First-principles data

When the etch step (*O)Si(CH3)3 + HCl(g) → *OH + SiCl(CH3)3(g) (HCl breaking the last Si-O back bond) on trimethylsilyl-passivated SiO2 (101) surface (α-cristobalite model) with 2.4 ≡Si-O-SiMe3 and 2.4 OH per nm² (1.63 nm² supercell) is calculated with r2SCAN+rVV10 (remark: this method missed its lab check on barriers), the activation barrier relative to the adsorbed state is 1.74 eV, the transition-state energy relative to the separated reactants is 1.26 eV and the backward barrier from the adsorbed product state is 1.74 eV.